Simulation summary

Compound & Symmetry & Method & Result \\
\hline
LaY$_{4}$As$_{5}$ & C2/m & r2SCAN+rVV10 & elastic constant (C44) 48.7 GPa; elastic constant (C55) 59.2 GPa; elastic constant (C66) 74.3 GPa; elastic constant (C15) -7.3 GPa; elastic constant (C25) -15.6 GPa; elastic constant (C35) 22.3 GPa \\
Ba$_{4}$AuAsO & Cmcm & r2SCAN+rVV10 & elastic constant (C11) 65.2 GPa; elastic constant (C12) 26.4 GPa; elastic constant (C13) 26.5 GPa; elastic constant (C22) 64.9 GPa; elastic constant (C23) 30.2 GPa; elastic constant (C33) 61.7 GPa \\